compound & system & method & remark & log10 of the permeability in mol/(m s Pa) (dilute gas, 200 °C, median over 5 cells) & log10 of the permeability in mol/(m s Pa) (dilute gas, 400 °C, median over 5 cells) & log10 of the permeability in mol/(m s Pa) (dilute gas, 900 °C, median over 5 cells) \\
\hline
amorphous SiO2 of low density & one Xe atom & transition-state theory on r2SCAN+rVV10 & not checked against measurements; the glass is a bond-switching model; uncertain by an order of magnitude or more; a real film may be far more permeable; in some cells the top is approximate, as no saddle converged & -18.7 & -17.4 & -16.0 \\